DFT results

1. amorphous InGaZnO4 (cooled at 3 K/ps), O atom (bonded to 1 In, 1 Ga and 1 Zn at 1.82 to 2.15 Å), defect-free, quenched sample 8: LAK on r2SCAN geometries (remark: such values missed their lab check; a learned potential made the glass) ¹⁷O quadrupole coupling constant (C_Q) 4.72 MHz